amorphous Si₃N₄ film surface with NH₂ and NH site densities of 4.3 and 4.3 nm⁻², respectively, reaction N-H* + SiMe2(nBu)(NMe2) → N-SiMe2(nBu)* + HNMe2 (SiMe2(nBu)(NMe2) = butyl(dimethylamino)dimethylsilane), supercell area 2.33 nm², p_gas = 10 Pa
functional: transition-state theory on r2SCAN+rVV10
remark: this method missed its lab check on sticking probabilities; its edge-sharing tetrahedra may be unusually reactive; one patch of a glass that a learned potential made; the slab has a lower form
common logarithm of the net per-site reaction rate in s⁻¹ at 150 °C, competition from other reactions ignored: -11.2
common logarithm of the net per-site reaction rate in s⁻¹ at 250 °C, competition from other reactions ignored: -9.8
common logarithm of the net per-site reaction rate in s⁻¹ at 350 °C, competition from other reactions ignored: -8.8
common logarithm of the net per-site reaction rate in s⁻¹ at 450 °C, competition from other reactions ignored: -8.1

Ge(100)-(2×1), with one H on each dimer atom, reaction Ge-H* + PCl3 → Ge-Cl* + PHCl2, 1.28 nm² cell, gas at 10 Pa
functional: transition-state theory on r2SCAN+rVV10
remark: this method missed its lab check on sticking probabilities
common logarithm of the net per-site reaction rate in s⁻¹ at 150 °C, competition from other reactions ignored: -9.7
common logarithm of the net per-site reaction rate in s⁻¹ at 250 °C, competition from other reactions ignored: -7.7
common logarithm of the net per-site reaction rate in s⁻¹ at 350 °C, competition from other reactions ignored: -6.3
common logarithm of the net per-site reaction rate in s⁻¹ at 450 °C, competition from other reactions ignored: -5.3

amorphous Al2O3 with 7.2 OH per nm², reaction O-[C3H7Cl2Si]* + MoO2Cl2 → O-MoOCl2(O[C3H7Cl2Si])* at a full inhibitor layer of trichloro(propyl)silane (bound by Si(nPr)Cl3 + H* → SiC3H7Cl2* + HCl; 2.7 per nm²), 1.11 nm² cell, gas at 10 Pa
functional: transition-state theory on optB88-vdW//r2SCAN+rVV10
remark: not checked against measurements; an unconfirmed saddle; one patch of a glass that a learned potential made; the product can fall back, so it assumes a further step that takes 1 s; the slab has a lower form; with estimated vibrations
common logarithm of the net per-site reaction rate in s⁻¹ at 250 °C, competition from other reactions ignored: -4.7
common logarithm of the net per-site reaction rate in s⁻¹ at 400 °C, competition from other reactions ignored: -6.7
common logarithm of the net per-site reaction rate in s⁻¹ at 550 °C, competition from other reactions ignored: -8.0

Cu (111), bare, reaction [C8H20NSi]* + HfCp(NMe2)3 → NMe2* + [C8H20NSi]Hf(C5H5)(NMe2)2* (HfCp(NMe2)3 = (cyclopentadienyl)tris(dimethylamido)hafnium) at a full inhibitor layer of butyl(dimethylamino)dimethylsilane (bound by SiMe2(nBu)(NMe2) → SiC8H20N* + ½ H2; 1.3 per nm²), less one molecule per cell,, supercell area 1.48 nm², p_gas = 10 Pa
functional: transition-state theory on optB88-vdW//r2SCAN+rVV10
remark: not checked against measurements; from a constrained structure, not a true saddle; the final products' energy is unknown; with estimated vibrations
common logarithm of the net per-site reaction rate in s⁻¹ at 150 °C, competition from other reactions ignored: -19.9
common logarithm of the net per-site reaction rate in s⁻¹ at 250 °C, competition from other reactions ignored: -16.2
common logarithm of the net per-site reaction rate in s⁻¹ at 350 °C, competition from other reactions ignored: -14.0

(0001) surface of wurtzite CoO bearing 5.7 bridging OH groups per square nanometre, representing cobalt native oxide, reaction MoCl5 → MoCl5* (between the inhibitors) at a full inhibitor layer of acetic acid (bound by AcOH + OH* → C2H3O2* + H2O; 5.7 per nm²), less one molecule per cell,, supercell area 1.40 nm², p_gas = 10 Pa
functional: transition-state theory on optB88-vdW//r2SCAN+rVV10
remark: not checked against measurements; from a constrained structure, not a true saddle; its electronic state is in doubt; the product can fall back, so it assumes a further step that takes 1 s; the top may be a constrained point on the way into the layer; this method nearly closes the oxide's gap; with estimated vibrations
common logarithm of the net per-site reaction rate in s⁻¹ at 250 °C, competition from other reactions ignored: 4.1
common logarithm of the net per-site reaction rate in s⁻¹ at 400 °C, competition from other reactions ignored: 1.7
common logarithm of the net per-site reaction rate in s⁻¹ at 550 °C, competition from other reactions ignored: -1.0

a-HfO₂ with an OH site density of 6.7 sites/nm², reaction O-H* + HfCl4 → O-HfCl3* + HCl at a full inhibitor layer of trimethoxy(phenyl)silane (bound by SiPh(OMe)3 + H* → SiC8H11O2* + CH4O; 2.5 per nm²), supercell area 1.19 nm², p_gas = 10 Pa
functional: transition-state theory on HSE06-D3(BJ)//r2SCAN+rVV10
remark: not checked against measurements; an unconfirmed saddle; one patch of a glass that a learned potential made; other bonds change too; with estimated vibrations
common logarithm of the net per-site reaction rate in s⁻¹ at 150 °C, competition from other reactions ignored: -5.3
common logarithm of the net per-site reaction rate in s⁻¹ at 250 °C, competition from other reactions ignored: -4.6
common logarithm of the net per-site reaction rate in s⁻¹ at 350 °C, competition from other reactions ignored: -4.2

hydroxylated m-ZrO₂(-111) surface (4.5 bridging OH/nm²), reaction HfCl4 → HfCl3* + Cl*, supercell area 1.33 nm², p_gas = 10 Pa
functional: transition-state theory on ωB97M-V//r2SCAN+rVV10
remark: r2SCAN+rVV10 missed its lab check on sticking probabilities; an unconfirmed saddle; includes a rearrangement of the surface; the product can fall back, so it assumes a further step that takes 1 s; the product is barely a minimum; the saddle may be that of another motion; with estimated vibrations
common logarithm of the net per-site reaction rate in s⁻¹ at 150 °C, competition from other reactions ignored: -16.7
common logarithm of the net per-site reaction rate in s⁻¹ at 250 °C, competition from other reactions ignored: -13.5
common logarithm of the net per-site reaction rate in s⁻¹ at 350 °C, competition from other reactions ignored: -11.3
common logarithm of the net per-site reaction rate in s⁻¹ at 450 °C, competition from other reactions ignored: -9.7

a-Ta₂O₅ with an OH site density of 4.7 sites/nm², reaction Ru(tmm)(CO)3 → Ru(tmm)(CO)2* + CO (Ru(tmm)(CO)3 = tricarbonyl(trimethylenemethane)ruthenium), supercell area 1.27 nm², p_gas = 10 Pa
functional: transition-state theory on r2SCAN+rVV10
remark: this method missed its lab check on sticking probabilities; one patch of a glass that a learned potential made; the slab has a lower form
common logarithm of the net per-site reaction rate in s⁻¹ at 150 °C, competition from other reactions ignored: -9.7
common logarithm of the net per-site reaction rate in s⁻¹ at 250 °C, competition from other reactions ignored: -8.0
common logarithm of the net per-site reaction rate in s⁻¹ at 350 °C, competition from other reactions ignored: -6.9
common logarithm of the net per-site reaction rate in s⁻¹ at 450 °C, competition from other reactions ignored: -6.0

a-SiO₂ with an OH site density of 4.1 sites/nm², reaction O-[C3H9Si]* + HfI4 → O-HfI3* + [C3H9Si]I at a full inhibitor layer of (dimethylamino)trimethylsilane (bound by SiMe3(NMe2) + H* → SiC3H9* + C2H7N; 2.8 per nm²), less one molecule per cell,, supercell area 1.45 nm², p_gas = 10 Pa
functional: transition-state theory on HSE06-D3(BJ)//r2SCAN+rVV10
remark: not checked against measurements; an unconfirmed saddle; one patch of a glass that a learned potential made; the slab has a lower form; with estimated vibrations
common logarithm of the net per-site reaction rate in s⁻¹ at 150 °C, competition from other reactions ignored: -16.5
common logarithm of the net per-site reaction rate in s⁻¹ at 250 °C, competition from other reactions ignored: -13.6
common logarithm of the net per-site reaction rate in s⁻¹ at 350 °C, competition from other reactions ignored: -11.6

clean (100) surface of TiN, reaction [C4H9S]* + HfCl4 → Cl* + [C4H9S]HfCl3 at a full inhibitor layer of butanethiol (bound by BuSH → C4H9S* + ½ H2; 5.6 per nm²), less one molecule per cell,, supercell area 1.78 nm², p_gas = 10 Pa
functional: transition-state theory on r2SCAN+rVV10
remark: not checked against measurements; from a constrained structure, not a true saddle; in the adsorbed product the ligand only bridges to the surface; other bonds change too; the constraint may raise the top; the products lie above the transition state; the reference layer relaxed to a lower form; the separated products may be too high; with estimated vibrations
common logarithm of the net per-site reaction rate in s⁻¹ at 150 °C, competition from other reactions ignored: -8.1
common logarithm of the net per-site reaction rate in s⁻¹ at 250 °C, competition from other reactions ignored: -6.8
common logarithm of the net per-site reaction rate in s⁻¹ at 350 °C, competition from other reactions ignored: -5.8

Mo (110), bare, reaction MoO2Br2 → MoO2Br* + Br* at a full inhibitor layer of (dimethylamino)trimethylsilane (bound by SiMe3(NMe2) → SiC5H14N* + ½ H2; 2.0 per nm²), less one molecule per cell,, supercell area 1.54 nm², p_gas = 10 Pa
functional: transition-state theory on rev-vdW-DF2//r2SCAN+rVV10
remark: not checked against measurements; an upper limit; other bonds change too; with estimated vibrations
common logarithm of the net per-site reaction rate in s⁻¹ at 250 °C, competition from other reactions ignored: 4.1
common logarithm of the net per-site reaction rate in s⁻¹ at 400 °C, competition from other reactions ignored: 4.1
common logarithm of the net per-site reaction rate in s⁻¹ at 550 °C, competition from other reactions ignored: 4.0

Ru (0001), bare, reaction HfCp(NMe2)3 → Hf(C5H5)(NMe2)2* + NMe2* (HfCp(NMe2)3 = (cyclopentadienyl)tris(dimethylamido)hafnium) at a full inhibitor layer of trimethylamine (bound by NMe3 → C3H8N* + ½ H2; 3.2 per nm²), supercell area 1.57 nm², p_gas = 10 Pa
functional: transition-state theory on optB88-vdW//r2SCAN+rVV10
remark: not checked against measurements; a product has no bond to the surface, and might desorb; from a constrained structure, not a true saddle; other bonds change too; the inhibitors move aside, over an unknown barrier; the product can fall back, so it assumes a further step that takes 1 s; with estimated vibrations
common logarithm of the net per-site reaction rate in s⁻¹ at 150 °C, competition from other reactions ignored: -28.0
common logarithm of the net per-site reaction rate in s⁻¹ at 250 °C, competition from other reactions ignored: -26.6
common logarithm of the net per-site reaction rate in s⁻¹ at 350 °C, competition from other reactions ignored: -25.6